Calculated properties

In7GaSe6S2 in P1, neutral vacancy on the In sublattice (V_In) (site 5 of 7), supercell of 32 atoms / HSE06+D3(BJ) / theoretical largest energy gap near the Fermi level: 1.167 eV / theoretical energy gap between occupied and unoccupied states: 0.000 eV
Ti2W2CN in I-4m2 / PET-OMAD-S (machine-learned potential) / lowest optical-branch frequency at the BZ center (negative for an imaginary mode): 127.7 1/cm
Zr4NiZn3 in P4/mmm, (110) facet, film thickness 11.5 Å / SCAN+rVV10 (remark: doubtful: it includes the strain energy of another functional's geometry) / surface energy γ: 1.93 J/m^2
CrNi5 in P4/mmm, (101) surface, 9.5 Å film / LDA / theoretical band gap: 0.00 eV
Ta2Mo2C3 in C2/m / HSE06 (remark: doubtful: it includes the strain energy of another functional's geometry) / heat of formation: -0.46 eV/atom
WMo2VSe8 in Pmm2, neutral H in an interstitial position (H_i), 24-atom supercell, referenced to the pure elements / LDA (remark: doubtful: it includes the strain energy of another functional's geometry) / energy of formation: -0.48 eV
HfSeTe in Pm, 2D sheet, 2 layers thick / rVV10 / DOS near E_F (about ±0.2 eV): 0.138 states/eV per atom
Ag3Al5 in P4/mmm, (110) facet, film thickness 10.1 Å / r2SCAN / average nearest-neighbor distance ⟨d_NN⟩: 2.804 Å / film thickness (nucleus to nucleus): 8.127 Å / minimum nearest-neighbour distance: 2.784 Å
YPt2Ni3 in P6/mmm, Lu substituting for Y, 1 in 6 / PBEsol / ΔE_sub: 0.12 eV
RhPt in R-3m, (10-11) facet, film thickness 4.7 Å / r2SCAN / surface energy γ: 2.13 J/m^2
ordered Ba0.75Ca0.25 in P4/mmm, (110) facet, film thickness 13.5 Å / r2SCAN / surface energy γ: 0.35 J/m^2
Ta8Pd in I4/mmm, (100) facet, film thickness 14.4 Å / HSE06 (remark: doubtful: it includes the strain energy of another functional's geometry) / surface energy γ: 3.36 J/m^2
G-phase MnAl12, Ga substitutional on Al (Ga_Al), 1 in every 24 substituted / PBEsol / DOS near E_F (about ±0.4 eV): 0.314 states/eV per atom
AgCuNiSn in Ama2 / r2SCAN / DOS near E_F (about ±0.2 eV): 0.380 states/eV per atom
rock salt neptunium mononitride, neutral vacancy on the Np sublattice (V_Np), 32-atom simulation cell, N-rich chemical potentials / r2SCAN (remark: doubtful: it includes the strain energy of another functional's geometry) / energy of formation: 0.11 eV
Ca4Mg5Sc in P4/mmm, (110) facet, film thickness 8.0 Å / r2SCAN / average nearest-neighbor distance ⟨d_NN⟩: 3.254 Å / film thickness (nucleus to nucleus): 5.802 Å / minimum nearest-neighbour distance: 2.969 Å
LaBiO4 in C2/c / r²SCAN+D3(BJ)-ATM / theoretical minimum direct energy gap: 1.522 eV
Sc7NiCl12 in R-3, Zr substitutional on Sc (Zr_Sc) (next to 6 Cl), 1 in every 14 substituted / PBEsol / ΔE_sub: 1.59 eV
Mn5Si3-type Zr5Si3 in P63/mcm, Cd substituting for Si, 1 in 12 / r²SCAN+rVV10 / ΔE_sub: 2.54 eV
Ni2InBi in P-6m2 / HSE06 / DOS near E_F (about ±0.4 eV): 0.397 states/eV per atom
ScMnCo2C in P2/m / PBEsol / length of lattice vector a: 3.781 Å / unit-cell parameter b: 3.781 Å / lattice parameter c: 3.811 Å
AuInBi in P63mc, (10-10) surface, 7.8 Å film / PBEsol / DOS near E_F (about ±0.2 eV): 0.446 states/eV per atom
ε-Fe5Al8, As substitutional on Al (As_Al) (12-fold site), 1 in every 16 substituted / PBEsol+DMFT / highest long-lived on-site d-electron moment in the paramagnetic (PM) phase: 1.513 Bohr magnetons / max. d-shell μ_inst: 2.140 Bohr magnetons
copper selenophosphate in I-42m, Si substitutional on P (Si_P), 1 in every 4 substituted / PET-MAD-S 1.6+D3(BJ) (machine-learned potential) / ΔE_sub: -1.36 eV